DFT results

With r²SCAN+rVV10, we obtain for GeH4 adsorbed on bare α-quartz SiO2(0001), closed by siloxane bridges (coverage 0.70 per nm², intact) a shortest non-bonded adsorbate Ge to surface O distance of 3.29 angstrom and a largest change in germanium-hydrogen bond length on adsorption of 0.003 angstrom.